We ran BEEF-vdW on rescaled rev-vdW-DF2 geometries on an interstitial N atom beneath the NbSi<sub>2</sub>(10-12) surface with Si termination (least strongly bound atom of the N adlayer (9.8 nm⁻², 10 per cell), lowest-energy site at a depth of 2.15 to 4.3 Å, other adatoms remaining on the surface) (remark: the same calculation in rev-vdW-DF2 missed its lab check on pure metals; the layer reconstructs the surface, and other reconstructions may be lower) and found that its energy relative to the N adatom is 1.14 eV.

When the reaction Si-H + HBr → Si-Br + H2 of one molecule with one Si-H bond in amorphous SiCN:H with a hydrogen content of 21 at.% (simulation cell Si<sub>46</sub>N<sub>32</sub>C<sub>26</sub>H<sub>28</sub>) (at one 1.49 Å Si–H bond selected for a low transition-state energy, attacked Si coordinated by 1 H and 3 C, leaving H by 1 Si) is calculated with rev-vdW-DF2 on r2SCAN+rVV10 geometries (remark: barely checked against measurements; the glass is a bond-switching model; this glass's gap and easiest reactions may be those of defects; probably about 0.2 eV too low, to judge by coupled cluster on molecules), the transition-state energy relative to the gas-phase molecule and pristine glass is 0.51 eV and the ΔE‡ relative to the molecule's lowest minimum beside the bond is 0.61 eV.

We ran r2SCAN+rVV10//rev-vdW-DF2 on the reaction Ru(acac)3* → Ru(acac)2* + acac* on Ru(10-15) precovered with 4.1 CH<sub>3</sub> per nm² (1.69 nm² cell, acac: acetylacetonate) (remark: the same calculation in rev-vdW-DF2 missed its lab check on clean surfaces' barriers) and found that its barrier height from the adsorbed reactant to the transition state is 0.20 eV and its ΔΔE_TS (covered − clean, each vs. gas phase) is 2.10 eV.

When an interstitial platinum atom (Pt<sub>i</sub>) in B4 ZnO is calculated with DFT (r2SCAN), the Q<sub>Bader</sub>(Pt), q = +1 is 0.25 e and the Q<sub>Bader</sub>(Pt), q = 0 is -0.12 e.

When a single Ti adatom at a square-microfacet (A-type) step on the Al(111) surface is calculated with transition-state theory on PBEsol with r2SCAN+rVV10's prefactor (remark: the same calculation in r2SCAN+rVV10 missed its lab check on barriers; the adatom is metastable, as it's lower once it enters or rearranges the surface; only a scale, as the barrier is under 3 kT), the terrace diffusion hop rate per path at 250 °C is 2.8e+11 s⁻¹ and the terrace diffusion hop rate per path at 400 °C is 4.8e+11 s⁻¹.

When Ag on Zr's site in monoclinic ZrO2 (P21/c) (charge 0, spin 1/2, about C1 symmetry, nucleus: O with 3 Zr at 2.08 to 2.18 Å and 1 O at 2.36 Å, 2.36 Å from the atom with the most spin) is calculated with hybrid DFT (HSE06) (remark: a lower, rearranged state exists), the ¹⁷O hyperfine coupling (A<sub>xx</sub> + A<sub>yy</sub> + A<sub>zz</sub>)/3 is -35.8 MHz, the uniaxial hyperfine constant b of the oxygen-17 nucleus (A∥ = a + 2b) is -29.6 MHz, the ¹⁷O quadrupolar coupling constant C<sub>Q</sub> is -2.36 MHz, the quadrupole asymmetry parameter is 0.38, the spin density integrated over the atom's Voronoi cell is 0.176 electrons and the local s-channel spin population (PAW-sphere projection) is 0.006 electrons.

We ran r2SCAN+rVV10 on the reaction Zr-O + H2 → Zr-H + H-O of one molecule with one Zr-O bond in amorphous Zr2Al2O7 (at one 2.21 Å bond picked as typical, with the attacked Zr bonded to 7 O, and the leaving O to 2 Al and 1 Zr at angles of 97° and 139° to the bond, with the molecule beside it, before it reacts) (remark: a learned potential made the glass) and found that its partial charge of the attacked zirconium from Bader analysis is 2.68 e, its q<sub>Bader</sub>(leaving O) is -1.57 e, its QTAIM charge of the molecule's attacking H atom is -0.06 e and its Bader charge on the transferred H atom is 0.00 e.

We ran DD-r2SCAN on a vanadium-on-aluminum substitution in w-AlN (net spin moment: 2 μB for charge 0, 3 μB for charge -1) and found that its mass-weighted atomic displacement between the relaxed 0 and -1 charge states is 0.95 amu^½ Å and its maximum atomic displacement between charge states 0 and -1 is 0.11 Å.

We ran DFT (r2SCAN) on an osmium-on-nitrogen substitution (OsN) in tetragonal Ti<sub>2</sub>CN (No. 141) (atomically ordered alloy) (remark: not checked against measurements) and found that its dissolution energy of Os with bulk Os and N<sub>2</sub> as reference states is 9.61 eV.

When a cluster of 4 Co atoms on the bare IrO<sub>2</sub>(110) surface (lowest-energy structure found, unreacted with the surface) is calculated with r2SCAN+rVV10 (remark: this method missed its lab check; the thin slab distorts), the average binding energy per atom of the supported cluster, free-atom reference (positive = bound) is 4.49 eV and the fragmentation energy into adsorbed clusters of 2 and 2 atoms is 0.64 eV.

When charge-compensated Ba-doped tetragonal Hf<sub>0.5</sub>Zr<sub>0.5</sub>O<sub>2</sub> (P42/nmc) with Ba on 3.12% of cation sites and vacancies on 1.56% of O sites (on a (001) polar-phase template at -2% epitaxial strain, in its own energetically favored orientation, one Zr<sub>16</sub>Hf<sub>15</sub>BaO<sub>63</sub> quasirandom configuration) is calculated with r2SCAN+rVV10 (remark: the tetragonal cell is distorted, and is tetragonal only on average), the d<sub>mean</sub>(Ba), bond length is 2.610 Å.

When an N atom (bonded to 2 C and Hf, and to Hf of the surface) of intact adsorbed Hf(NMe2)4 on hydroxylated m-HfO<sub>2</sub>(-111) with 2.3 terminal OH, 2.3 bridging OH and 2.3 H<sub>2</sub>O per nm² (θ = 0.76 nm⁻²) is calculated with r2SCAN on r2SCAN+rVV10 geometries (remark: at best metastable, as a reacted form is lower; a bond of the surface opens), the ground-state Bader charge of N is -1.29 e, the Bader charge on N in the core-hole state, including the charge of the hole is -1.21 e and the Bader electrons gained by the adsorbate upon core-hole creation (overestimates the charge transfer) is 0.18.

When B diffusion along the coincidence interface of Ru(0001) with N-terminated TiN(111) (matched at 16:13 surface cells, rotated by 13.9°, TiN strained by 0.3% and 0.3%) is calculated with DFT (PBEsol) (remark: the same calculation in r2SCAN missed its lab check; an idealized interface), the E<sub>m</sub> of interstitial B along [2-1-10] is 1.96 eV and the E<sub>m</sub> of interstitial B along [01-10] is 1.96 eV.

We ran PBE0-D3(BJ)/SMD//B3LYP-D4 with no outer waters and a literature proton hydration energy on the aqueous half-reaction [V(NH3)(H2O)5]³⁺ + e⁻ ⇌ [V(NH3)(H2O)5]²⁺ (remark: the same calculation in ωB97M-V/SMD missed its lab check; the method's mean absolute error on like measurements is 0.38 V) and found that its standard redox potential (vs. SHE) is 0.47 V.

We ran HSE06 on r2SCAN geometries on a Zn atom (bonded to 3 O and 1 H; to 4 O without the defect; 1.96 Å from the defect) at an O vacancy holding two H (charge +2; as one H on metal and a hydroxyl; the missing O was bonded to 1 Ga and 2 Zn; nearest metals Ga at 1.9 Å, Zn at 2.0 Å, Zn at 2.5 Å, Ga at 3.3 Å and Zn at 3.4 Å) in amorphous oxide with a metal composition of In:Ga:Zn = 1:1:2 (remark: such values missed their lab check; a learned potential made the glass) and found that its ⁶⁷Zn NMR quadrupolar coupling parameter C_Q is 35.3 MHz.

We ran TASK on interstitial oxygen near the interface between amorphous HfO<sub>2</sub> and the underlying amorphous Al<sub>2</sub>O<sub>3</sub> (a-HfO<sub>2</sub> side, 3.1 Å from interface 1, nearest neighbors 2 Hf and 1 O (q = +2), 3 Hf (q = -2)) (remark: one site in one model; one charge is only metastable; the glass itself may hold the carrier; includes a wider rearrangement of the stack; the defect moves or rebonds away from this site; not converged with the cell's size; the same calculation in HSE06 missed its lab check) and found that its (+2/0) charge transition level above the VBM of amorphous HfO<sub>2</sub> is -0.18 eV and its (+1/0) charge transition level above the VBM of amorphous HfO<sub>2</sub> is -0.12 eV.

When a nickel-on-tin substitution (NiSn) in rutile SnO<sub>2</sub> (charge -1, spin 3/2, about D2h symmetry, nucleus: Ni with 6 O at 2.00 to 2.03 Å, part of the defect and with the most spin) is calculated with r2SCAN on HSE06 geometries (remark: not checked against measurements; the ground state is unsure), the nuclear quadrupole coupling constant e²qQ/h of ⁶¹Ni is -54.0 MHz.

When a Zn atom (bonded to 5 O; 3.90 Å from the defect) at an O vacancy (charge 0; the missing O was bonded to 2 Ga and 1 Zn; nearest metals Ga at 1.0 Å, Ga at 2.0 Å, Zn at 2.4 Å, Zn at 3.1 Å and Zn at 3.6 Å) in amorphous In-Ga-Zn oxide (In:Ga:Zn = 1:3:6) is calculated with LAK on r2SCAN geometries (remark: such values missed their lab check; a learned potential made the glass), the ⁶⁷Zn NMR quadrupolar coupling parameter C_Q is 10.0 MHz.

We ran PBEsol ΔSCF on r2SCAN+rVV10 geometries on a C atom (bonded to O and Mo, and to O of the surface) of intact adsorbed Mo(CO)6 on clean (0001) surface of hexagonal La<sub>2</sub>O<sub>3</sub> (θ = 0.83 nm⁻²) (remark: its lab check passed, but had no case like this; a bond of the surface opens; a little less sure, as it converged slowly) and found that its C 1s core-level binding energy (CLBE, from the surface's pre-adsorption vacuum level, aligned to one measured peak) is 291.34 eV.

When the reaction O-GaEt(OH)* + H2O → O-Ga(OH)2* + C2H6 (co-reactant's ligand exchange; following O-H* + GaEt3 → O-GaEt2* + C2H6 and then O-GaEt2* + H2O → O-GaEt(OH)* + C2H6; the grafted Ga is bonded to one O and one OH of the surface) on low-cristobalite SiO<sub>2</sub>(101) carrying 4.9 single (Q³) SiOH groups per 100 Å² (periodic cell with a 1.63 nm² cross section) is calculated with HSE06-D3(BJ)//r2SCAN+rVV10 with a CCSD(T) cluster correction (remark: r2SCAN+rVV10 missed its lab check on barriers; a higher saddle may lie on the way), the energy barrier relative to the adsorbed reactants is 2.12 eV, the ΔE‡ relative to separated reactants is 1.16 eV and the ΔE‡_rev (from an intermediate) is 2.09 eV.

We ran r2SCAN+rVV10 on La-substituted polar orthorhombic HfO<sub>2</sub> with La on 6.25% of cation sites and 1.56% of the O sites vacant to compensate it (-1% biaxially strained (111) film, disorder represented by a single Hf<sub>30</sub>La<sub>2</sub>O<sub>63</sub> SQS, concerted polarization flip via Pbcm as the oxygens pass between cations from one side of their plane to the other) and found that its anion switching displacement relative to the cations (mean) is 0.676 Å and its effective charge per anion over the polarisation reversal path is -2.05 e.

We ran HSE06 ΔSCF on r2SCAN+rVV10 geometries on a surface O atom (bonded to 2 Y, and to Si of the adsorbate; 0.1 Å above the adsorbate-free surface's top heavy atom) beside reacted SiMe3Cl (split into C3H9Si (on O) and Cl (on Y)) on bixbyite-phase Y<sub>2</sub>O<sub>3</sub>(111) after hydroxylation, with 3.1 OH/nm² in bridging positions (θ = 0.52 nm⁻²) (remark: its lab check passed, but had no case like this; other products may be lower) and found that its O 1s core-level binding energy (CLBE, from the surface's pre-adsorption vacuum level, aligned to one measured peak) is 534.30 eV and its XPS chemical shift of O 1s from the substrate component is 1.49 eV.

When Ge on Al's site next to Y on Al's site in α-Al2O3 (R-3c) (charge 0, spin 1/2, about C3 symmetry, nucleus: Al with 6 O at 1.84 to 1.99 Å, 3.49 Å from the atom with the most spin, mean of 3 alike) is calculated with hybrid DFT (HSE06) (remark: this charge is never the stable one; the isotropic part lacks core polarization), the smallest-magnitude principal value of the ²⁷Al hyperfine tensor is 3.40 MHz, the principal ²⁷Al hyperfine coupling of second-largest magnitude is 3.75 MHz and the largest-magnitude principal component of A(²⁷Al) is 5.83 MHz.

We ran hybrid DFT (HSE06) on interstitial F in amorphous In-Ga oxide (In:Ga = 1:1) (remark: a learned potential made the glass; not checked against measurements; a lower hop is often missed; one hop doesn't show how mobile it is) and found that its σ(E<sub>m</sub>,min) over sites, F single hop, q = -1 is 0.27 eV.